{"compound": "Ge(100)-(2×1) with two H atoms per dimer, one at each end", "system": "surface Ge atom (bonded to 3 Ge, and to Zr of the adsorbate; 0.3 Å above the adsorbate-free surface's top heavy atom) beside the adsorbed product of the step Ge-H* + ZrCp(NMe2)3 → Ge-Zr(C5H5)(NMe2)2* + HNMe2, 0.78 nm⁻² coverage", "method": "r2SCAN on r2SCAN+rVV10 geometries", "remark": "the product may have lower forms", "Bader atomic charge q(Ge) in the electronic ground state [e]": -0.28, "QTAIM charge of Ge in the presence of the core hole, including the hole's charge [e]": -0.54}